Calculated properties

formula  case  functional  remark  average ICOHP(I–Ag) (added I at fcc site, bound to 3 Ag) [eV]  average ICOBI(I–Ag) (added I at fcc site, bound to 3 Ag)
Ag(111) slab, initially bare, with I surface coverage of 4.6 atoms per square nanometre  0.86 nm² supercell  r2SCAN+rVV10  from a provisional projection  -0.96  0.18